CuAgN2O4 (Cm) was studied in PBE (remark: doubtful), where its reciprocal of the direction-averaged inverse hole effective mass equals 8.587 m0.

A 2D slab of bismuth thiobromide (-0.75% in-plane biaxial strain) was studied in PBEsol (remark: doubtful: the k-points may have missed a band edge, or a crossing of bands), where its reciprocal of the direction-averaged inverse hole effective mass equals 0.786 m0.